DFT results

| crystal | space group | case | method | remark | result |
|---|---|---|---|---|---|
| β-selenium dioxide | - | iridium at the selenium position (IrSe) (site 2 of 2), 1 in 8 | DFT (PBEsol) | doubtful: it includes the strain energy of another functional's geometry | substitution energy 2.07 eV |
| trigonal HfSnS<sub>4</sub> | P-3m1 | neutral vacancy on the sulfur sublattice (VS) (site 2 of 4), 36-atom cell, from the pure elements | MS1 | doubtful: it includes the strain energy of another functional's geometry | formation energy 3.80 eV |
| Ag2Cu4BiAsSe8 | Amm2 | - | DFT (PBEsol) | - | density of states within about 0.4 eV of the Fermi level 0.479 states/eV per atom; energy of mixing from AgCu2AsSe4 and AgCu2BiSe4 in the I-42m structure 9.305 meV/atom |
| hexagonal delafossite YCuO<sub>2</sub>(11-20) slab | - | 8.8 Å film | HSE06 hybrid DFT | - | ionization energy 4.72 eV |